DFT results

the gas-phase reaction Al(CH3)3 + Si(NH2)4 → Al(NHSi(NH2)3)(CH3)2 + CH4, second reactant: a molecular model of an amino group; surface modeled: silicon nitride by transition-state theory with Eckart tunneling on PBE0-D3(BJ)//ωB97X-D3(BJ) (remark: not checked against measurements) → log₁₀ of the second-order rate constant (cm³ molecule⁻¹ s⁻¹) in the infinite-pressure limit at 100 °C -15.1, log₁₀ of the second-order rate constant (cm³ molecule⁻¹ s⁻¹) in the infinite-pressure limit at 200 °C -15.0, log₁₀ of the second-order rate constant (cm³ molecule⁻¹ s⁻¹) in the infinite-pressure limit at 300 °C -14.8, log₁₀ of the second-order rate constant (cm³ molecule⁻¹ s⁻¹) in the infinite-pressure limit at 400 °C -14.7
gas-phase reaction Si(CH3)3(N(CH3)2) + Si(O)(OSiH3)3 → Si(CH2)(CH3)2(N(CH3)2) + Si(OH)(OSiH3)3, second reactant: a molecular model of a non-bridging oxygen, which is an Si-O radical; surface modeled: silica by transition-state theory with Eckart tunneling on r²SCAN-D4//ωB97X-D3(BJ) (remark: not checked against measurements; overstated, as the saddle lies below the reactants) → log₁₀ of the second-order rate constant (cm³ molecule⁻¹ s⁻¹) in the infinite-pressure limit at 100 °C -12.1, log₁₀ of the second-order rate constant (cm³ molecule⁻¹ s⁻¹) in the infinite-pressure limit at 200 °C -13.3, log₁₀ of the second-order rate constant (cm³ molecule⁻¹ s⁻¹) in the infinite-pressure limit at 300 °C -14.1, log₁₀ of the second-order rate constant (cm³ molecule⁻¹ s⁻¹) in the infinite-pressure limit at 400 °C -14.6
homogeneous gas-phase protolytic reaction between ZnCl2 and HCOOH producing Zn(HCOO)Cl and HCl by transition-state theory with Eckart tunneling on ωB97M-V//ωB97X-D3(BJ) (remark: this method missed its lab check on rates) → log₁₀ of the second-order rate constant (cm³ molecule⁻¹ s⁻¹) in the infinite-pressure limit at 100 °C -14.9, log₁₀ of the second-order rate constant (cm³ molecule⁻¹ s⁻¹) in the infinite-pressure limit at 200 °C -14.5, log₁₀ of the second-order rate constant (cm³ molecule⁻¹ s⁻¹) in the infinite-pressure limit at 300 °C -14.2, log₁₀ of the second-order rate constant (cm³ molecule⁻¹ s⁻¹) in the infinite-pressure limit at 400 °C -14.0
the gas-phase reaction MoOF4 + Si(OH)(CH3)(OSiH3)2 → Mo(OSi(CH3)(OSiH3)2)(OH)F4, second reactant: a molecular model of a silanol beside a methyl; surface modeled: a low-k organosilicate by transition-state theory with Eckart tunneling on PBE0-D3(BJ)//ωB97X-D3(BJ) (remark: not checked against measurements) → log₁₀ of the second-order rate constant (cm³ molecule⁻¹ s⁻¹) in the infinite-pressure limit at 100 °C -27.0, log₁₀ of the second-order rate constant (cm³ molecule⁻¹ s⁻¹) in the infinite-pressure limit at 200 °C -24.9, log₁₀ of the second-order rate constant (cm³ molecule⁻¹ s⁻¹) in the infinite-pressure limit at 300 °C -23.4, log₁₀ of the second-order rate constant (cm³ molecule⁻¹ s⁻¹) in the infinite-pressure limit at 400 °C -22.4
TiBr4 + HN(CH3)2 → Ti(N(CH3)2)Br3 + HBr (protonolysis, gas phase) by transition-state theory with Eckart tunneling on PW6B95-D3(BJ)//ωB97X-D3(BJ) (remark: the same calculation in ωB97M-V missed its lab check on rates) → log₁₀ of the second-order rate constant (cm³ molecule⁻¹ s⁻¹) in the infinite-pressure limit at 100 °C -20.3, log₁₀ of the second-order rate constant (cm³ molecule⁻¹ s⁻¹) in the infinite-pressure limit at 200 °C -19.0, log₁₀ of the second-order rate constant (cm³ molecule⁻¹ s⁻¹) in the infinite-pressure limit at 300 °C -18.1, log₁₀ of the second-order rate constant (cm³ molecule⁻¹ s⁻¹) in the infinite-pressure limit at 400 °C -17.4
the gas-phase reaction Hf(N(CH3)2)4 + cyclo[NHSiH2NHSiH2] → Hf(cyclo[NSiH2NHSiH2])(N(CH3)2)3 + HN(CH3)2, second reactant: a molecular model of a silazane ring of two Si; surface modeled: silicon nitride by transition-state theory with Eckart tunneling on PBE0-D3(BJ)//ωB97X-D3(BJ) (remark: not checked against measurements; a structure keeps a stray imaginary mode; overstated, as the saddle lies below the reactants) → log₁₀ of the second-order rate constant (cm³ molecule⁻¹ s⁻¹) in the infinite-pressure limit at 100 °C -14.3, log₁₀ of the second-order rate constant (cm³ molecule⁻¹ s⁻¹) in the infinite-pressure limit at 200 °C -14.5, log₁₀ of the second-order rate constant (cm³ molecule⁻¹ s⁻¹) in the infinite-pressure limit at 300 °C -14.7, log₁₀ of the second-order rate constant (cm³ molecule⁻¹ s⁻¹) in the infinite-pressure limit at 400 °C -14.7
formation of HfF3 and HF from HfF4 and a free H atom via gas-phase abstraction by transition-state theory with Eckart tunneling on ωB97M-V//ωB97X-D3(BJ) (remark: not checked against measurements; strong spin-orbit coupling is left out) → log₁₀ of the second-order rate constant (cm³ molecule⁻¹ s⁻¹) in the infinite-pressure limit at 100 °C -23.9, log₁₀ of the second-order rate constant (cm³ molecule⁻¹ s⁻¹) in the infinite-pressure limit at 200 °C -20.9, log₁₀ of the second-order rate constant (cm³ molecule⁻¹ s⁻¹) in the infinite-pressure limit at 300 °C -19.0, log₁₀ of the second-order rate constant (cm³ molecule⁻¹ s⁻¹) in the infinite-pressure limit at 400 °C -17.7
the gas-phase abstraction RuCl4 + SiH3 → RuCl3 + SiH3Cl by transition-state theory with Eckart tunneling on PW6B95-D3(BJ)//ωB97X-D3(BJ) (remark: not checked against measurements; in ωB97M-V at 300 °C it's limited by collisions, so only an upper bound; a ground state's spin is unsure; needs a change of spin, so may be far slower; overstated, as the saddle lies below the reactants) → lg(k/cm³ molecule⁻¹ s⁻¹) for reaction on the quartet spin surface at 100 °C and p → ∞ -9.4, lg(k/cm³ molecule⁻¹ s⁻¹) for reaction on the quartet spin surface at 200 °C and p → ∞ -9.3, lg(k/cm³ molecule⁻¹ s⁻¹) for reaction on the quartet spin surface at 300 °C and p → ∞ -9.3, lg(k/cm³ molecule⁻¹ s⁻¹) for reaction on the quartet spin surface at 400 °C and p → ∞ -9.2
gas-phase reaction HfI4 + B(OH)(OSiH3)2 → Hf(OB(OSiH3)2)I3 + HI, second reactant: a molecular model of boron's hydroxyl; surface modeled: silica by transition-state theory with Eckart tunneling on ωB97M-V//ωB97X-D3(BJ) (remark: not checked against measurements; another of the model's groups binds in the highest saddle, which may lie too low) → log₁₀ of the second-order rate constant (cm³ molecule⁻¹ s⁻¹) in the infinite-pressure limit at 100 °C -16.3, log₁₀ of the second-order rate constant (cm³ molecule⁻¹ s⁻¹) in the infinite-pressure limit at 200 °C -16.1, log₁₀ of the second-order rate constant (cm³ molecule⁻¹ s⁻¹) in the infinite-pressure limit at 300 °C -16.0, log₁₀ of the second-order rate constant (cm³ molecule⁻¹ s⁻¹) in the infinite-pressure limit at 400 °C -15.9
formation of SiCl3 and H2 from SiHCl3 and a free H atom via gas-phase abstraction by transition-state theory with Eckart tunneling on r²SCAN-D4//ωB97X-D3(BJ) → log₁₀ of the second-order rate constant (cm³ molecule⁻¹ s⁻¹) in the infinite-pressure limit at 100 °C -9.3, log₁₀ of the second-order rate constant (cm³ molecule⁻¹ s⁻¹) in the infinite-pressure limit at 200 °C -9.5, log₁₀ of the second-order rate constant (cm³ molecule⁻¹ s⁻¹) in the infinite-pressure limit at 300 °C -9.6, log₁₀ of the second-order rate constant (cm³ molecule⁻¹ s⁻¹) in the infinite-pressure limit at 400 °C -9.6
gas-phase protolysis CoCp2 + HCOOH → Co(HCOO)Cp + CpH by transition-state theory with Eckart tunneling on PW6B95-D3(BJ)//ωB97X-D3(BJ) (remark: the same calculation in ωB97M-V missed its lab check on rates; part of the path wasn't followed, so the barrier may be higher; needs a change of spin, so may be far slower) → lg(k/cm³ molecule⁻¹ s⁻¹) for reaction on the quartet spin surface at 100 °C and p → ∞ -21.5, lg(k/cm³ molecule⁻¹ s⁻¹) for reaction on the quartet spin surface at 200 °C and p → ∞ -19.8, lg(k/cm³ molecule⁻¹ s⁻¹) for reaction on the quartet spin surface at 300 °C and p → ∞ -18.6, lg(k/cm³ molecule⁻¹ s⁻¹) for reaction on the quartet spin surface at 400 °C and p → ∞ -17.7
vapor-phase SiF2 insertion into a bond of Zn(CH3)2 producing Zn(SiF2CH3)(CH3) by transition-state theory with Eckart tunneling on PBE0-D3(BJ)//ωB97X-D3(BJ) (remark: the same calculation in ωB97M-V missed its lab check on rates; may be far slower at low pressure) → log₁₀ of the second-order rate constant (cm³ molecule⁻¹ s⁻¹) in the infinite-pressure limit at 100 °C -12.6, log₁₀ of the second-order rate constant (cm³ molecule⁻¹ s⁻¹) in the infinite-pressure limit at 200 °C -12.9, log₁₀ of the second-order rate constant (cm³ molecule⁻¹ s⁻¹) in the infinite-pressure limit at 300 °C -13.1, log₁₀ of the second-order rate constant (cm³ molecule⁻¹ s⁻¹) in the infinite-pressure limit at 400 °C -13.1
gas-phase oxygen atom transfer reaction MoO2Br2 + CO → MoOBr2 + CO2 by transition-state theory with Eckart tunneling on PBE0-D3(BJ)//ωB97X-D3(BJ) (remark: the same calculation in ωB97M-V missed its lab check on rates; needs a change of spin, so may be far slower) → log10 k (k in cm³ molecule⁻¹ s⁻¹, 100 °C, singlet path, high-pressure limit) -27.7, log10 k (k in cm³ molecule⁻¹ s⁻¹, 200 °C, singlet path, high-pressure limit) -24.7, log10 k (k in cm³ molecule⁻¹ s⁻¹, 300 °C, singlet path, high-pressure limit) -22.8, log10 k (k in cm³ molecule⁻¹ s⁻¹, 400 °C, singlet path, high-pressure limit) -21.4
homogeneous gas-phase protolytic reaction between HfI4 and CH3OH producing Hf(CH3O)I3 and HI by transition-state theory with Eckart tunneling on CCSD(T)//ωB97X-D3(BJ) (remark: the same calculation in ωB97M-V missed its lab check on rates; its basis overbinds saddles with such heavy atoms, so the barrier is probably too low) → log₁₀ of the second-order rate constant (cm³ molecule⁻¹ s⁻¹) in the infinite-pressure limit at 100 °C -14.2, log₁₀ of the second-order rate constant (cm³ molecule⁻¹ s⁻¹) in the infinite-pressure limit at 200 °C -14.1, log₁₀ of the second-order rate constant (cm³ molecule⁻¹ s⁻¹) in the infinite-pressure limit at 300 °C -14.0, log₁₀ of the second-order rate constant (cm³ molecule⁻¹ s⁻¹) in the infinite-pressure limit at 400 °C -13.8
oxidative addition reaction Ir(CH2CHCH2)(CO)3 + Si2H6 → Ir(CH2CHCH2)(SiH3)2(CO)3 in the gas phase by transition-state theory with Eckart tunneling on r²SCAN-D4//ωB97X-D3(BJ) (remark: the same calculation in ωB97M-V missed its lab check on rates; part of the path wasn't followed, so the barrier may be higher; may be far slower at low pressure) → log₁₀ of the second-order rate constant (cm³ molecule⁻¹ s⁻¹) in the infinite-pressure limit at 100 °C -23.6, log₁₀ of the second-order rate constant (cm³ molecule⁻¹ s⁻¹) in the infinite-pressure limit at 200 °C -21.7, log₁₀ of the second-order rate constant (cm³ molecule⁻¹ s⁻¹) in the infinite-pressure limit at 300 °C -20.4, log₁₀ of the second-order rate constant (cm³ molecule⁻¹ s⁻¹) in the infinite-pressure limit at 400 °C -19.5
homogeneous gas-phase protolytic reaction between MoO2F2 and CH3OH producing MoO2(CH3O)F and HF by transition-state theory with Eckart tunneling on PBE0-D3(BJ)//ωB97X-D3(BJ) (remark: the same calculation in ωB97M-V missed its lab check on rates) → log₁₀ of the second-order rate constant (cm³ molecule⁻¹ s⁻¹) in the infinite-pressure limit at 100 °C -15.4, log₁₀ of the second-order rate constant (cm³ molecule⁻¹ s⁻¹) in the infinite-pressure limit at 200 °C -15.2, log₁₀ of the second-order rate constant (cm³ molecule⁻¹ s⁻¹) in the infinite-pressure limit at 300 °C -15.0, log₁₀ of the second-order rate constant (cm³ molecule⁻¹ s⁻¹) in the infinite-pressure limit at 400 °C -14.9
gas-phase oxidative addition Ru(dmbd)(CO)2 + Si2H6 → Ru(SiH3)2(dmbd)(CO)2, dmbd: 2,3-dimethylbutadiene by transition-state theory with Eckart tunneling on PBE0-D3(BJ)//ωB97X-D3(BJ) (remark: the same calculation in ωB97M-V missed its lab check on rates; overstated, as the saddle lies below the reactants; may be far slower at low pressure; another path may be far faster) → log₁₀ of the second-order rate constant (cm³ molecule⁻¹ s⁻¹) in the infinite-pressure limit at 100 °C -11.6, log₁₀ of the second-order rate constant (cm³ molecule⁻¹ s⁻¹) in the infinite-pressure limit at 200 °C -12.4, log₁₀ of the second-order rate constant (cm³ molecule⁻¹ s⁻¹) in the infinite-pressure limit at 300 °C -12.9, log₁₀ of the second-order rate constant (cm³ molecule⁻¹ s⁻¹) in the infinite-pressure limit at 400 °C -13.2
the gas-phase addition MoO2I2 + H2 → Mo(OH)2I2 by transition-state theory with Eckart tunneling on CCSD(T)//ωB97X-D3(BJ) (remark: not checked against measurements; needs a change of spin, so may be far slower; may be far slower at low pressure; a path in another spin may be far faster; its basis overbinds saddles with such heavy atoms, so the barrier is probably too low) → log10 k (k in cm³ molecule⁻¹ s⁻¹, 100 °C, singlet path, high-pressure limit) -40.0, log10 k (k in cm³ molecule⁻¹ s⁻¹, 200 °C, singlet path, high-pressure limit) -35.2, log10 k (k in cm³ molecule⁻¹ s⁻¹, 300 °C, singlet path, high-pressure limit) -31.5, log10 k (k in cm³ molecule⁻¹ s⁻¹, 400 °C, singlet path, high-pressure limit) -28.7
oxidative addition reaction Co(CO)3 + NH3 → CoH(NH2)(CO)3 in the gas phase by transition-state theory with Eckart tunneling on PW6B95-D3(BJ)//ωB97X-D3(BJ) (remark: the same calculation in ωB97M-V missed its lab check on rates; may be far slower at low pressure) → log₁₀ of the second-order rate constant (cm³ molecule⁻¹ s⁻¹) in the infinite-pressure limit at 100 °C -26.9, log₁₀ of the second-order rate constant (cm³ molecule⁻¹ s⁻¹) in the infinite-pressure limit at 200 °C -23.9, log₁₀ of the second-order rate constant (cm³ molecule⁻¹ s⁻¹) in the infinite-pressure limit at 300 °C -21.9, log₁₀ of the second-order rate constant (cm³ molecule⁻¹ s⁻¹) in the infinite-pressure limit at 400 °C -20.5
the gas-phase reaction WF6 + Si(OCH3)(OSiH3)3 → W(OSi(OSiH3)3)F5 + CH3F, second reactant: a molecular model of a methoxy group; surface modeled: silica by transition-state theory with Eckart tunneling on ωB97M-V//ωB97X-D3(BJ) (remark: not checked against measurements) → log₁₀ of the second-order rate constant (cm³ molecule⁻¹ s⁻¹) in the infinite-pressure limit at 100 °C -46.4, log₁₀ of the second-order rate constant (cm³ molecule⁻¹ s⁻¹) in the infinite-pressure limit at 200 °C -40.0, log₁₀ of the second-order rate constant (cm³ molecule⁻¹ s⁻¹) in the infinite-pressure limit at 300 °C -35.7, log₁₀ of the second-order rate constant (cm³ molecule⁻¹ s⁻¹) in the infinite-pressure limit at 400 °C -32.7
gas-phase reaction Ru(chd)(CO)2 + SiH3NHSiH3 → RuH(N(SiH3)2)(chd)(CO)2, second reactant: a molecular model of an imide bridge; surface modeled: silicon nitride; chd: 1,3-cyclohexadiene by transition-state theory with Eckart tunneling on PW6B95-D3(BJ)//ωB97X-D3(BJ) (remark: not checked against measurements; part of the path wasn't followed, so the barrier may be higher) → log₁₀ of the second-order rate constant (cm³ molecule⁻¹ s⁻¹) in the infinite-pressure limit at 100 °C -25.7, log₁₀ of the second-order rate constant (cm³ molecule⁻¹ s⁻¹) in the infinite-pressure limit at 200 °C -23.7, log₁₀ of the second-order rate constant (cm³ molecule⁻¹ s⁻¹) in the infinite-pressure limit at 300 °C -22.4, log₁₀ of the second-order rate constant (cm³ molecule⁻¹ s⁻¹) in the infinite-pressure limit at 400 °C -21.4
gas-phase reaction Ru(C2H5)Cp(CO)2 + SiF(OSiH3)3 → RuCpF(CO)2 + Si(OSiH3)3(CH2CH3), second reactant: a molecular model of a fluoride; surface modeled: silica by transition-state theory with Eckart tunneling on PBE0-D3(BJ)//ωB97X-D3(BJ) (remark: not checked against measurements; part of the path wasn't followed, so the barrier may be higher) → log₁₀ of the second-order rate constant (cm³ molecule⁻¹ s⁻¹) in the infinite-pressure limit at 100 °C -45.3, log₁₀ of the second-order rate constant (cm³ molecule⁻¹ s⁻¹) in the infinite-pressure limit at 200 °C -39.3, log₁₀ of the second-order rate constant (cm³ molecule⁻¹ s⁻¹) in the infinite-pressure limit at 300 °C -35.3, log₁₀ of the second-order rate constant (cm³ molecule⁻¹ s⁻¹) in the infinite-pressure limit at 400 °C -32.5
gas-phase reaction CH3CH2OH + Si(NH2)4 → NH3 + Si(NH2)3(OCH2CH3), second reactant: a molecular model of an amino group; surface modeled: silicon nitride by transition-state theory with Eckart tunneling on r²SCAN-D4//ωB97X-D3(BJ) (remark: not checked against measurements) → log₁₀ of the second-order rate constant (cm³ molecule⁻¹ s⁻¹) in the infinite-pressure limit at 100 °C -22.2, log₁₀ of the second-order rate constant (cm³ molecule⁻¹ s⁻¹) in the infinite-pressure limit at 200 °C -20.6, log₁₀ of the second-order rate constant (cm³ molecule⁻¹ s⁻¹) in the infinite-pressure limit at 300 °C -19.6, log₁₀ of the second-order rate constant (cm³ molecule⁻¹ s⁻¹) in the infinite-pressure limit at 400 °C -18.9
gas-phase reaction CH3C(O)OH + cyclo[OSiH2OSiH2] → CH3C(O)OSiH2OSiH2OH, second reactant: a molecular model of a siloxane ring of two Si; surface modeled: silica by transition-state theory with Eckart tunneling on CCSD(T)//ωB97X-D3(BJ) (remark: not checked against measurements; overstated, as the saddle lies below the reactants) → log₁₀ of the second-order rate constant (cm³ molecule⁻¹ s⁻¹) in the infinite-pressure limit at 100 °C -11.6, log₁₀ of the second-order rate constant (cm³ molecule⁻¹ s⁻¹) in the infinite-pressure limit at 200 °C -12.2, log₁₀ of the second-order rate constant (cm³ molecule⁻¹ s⁻¹) in the infinite-pressure limit at 300 °C -12.6, log₁₀ of the second-order rate constant (cm³ molecule⁻¹ s⁻¹) in the infinite-pressure limit at 400 °C -12.9